At the DFT-PBEsol level, a neutral Zn antisite on the Al site in LaZnAl in #12 (24-atom cell) shows an electronic DOS in a window of about ±0.4 eV centered on the Fermi energy of 0.600 states/eV per atom.
According to DFT (r2SCAN), the YMnFeGe2 (100) surface in #119 (5.8 Å film) has a vacuum work function of 3.9 eV.
At the HSE12 level, Sn3Ge2SiN8 in Cm shows a calculated widest band gap in the vicinity of the Fermi level of 2.373 eV and a calculated gap between the highest occupied and lowest unoccupied levels of 2.373 eV.
At the r2SCAN+rVV10 level, Ga2BN2P in #44 shows an electron effective mass m* of 0.35 m_0.
According to DFT-PBEsol, the Ba2SrReO6 (010) surface in #12 (6.0 Å film) has a vacuum work function of 2.0 eV.
According to hybrid DFT (HSE06), the Cu5In (10-10) surface in #189 (7.9 Å film) has a calculated band gap of 0.0 eV.
According to PBEsol+DMFT, Sr3Fe2SnO9 in P-3 has a maximum dynamically screened moment of a d shell in the paramagnetic state of 3.806 μB and a maximum equal-time d-shell moment of 3.960 μB.
According to r2SCAN+rVV10, Si2SeS in #5 has a ΔE_mix vs. C2/m SiS and C2/m SiSe of 0.237 meV atom⁻¹.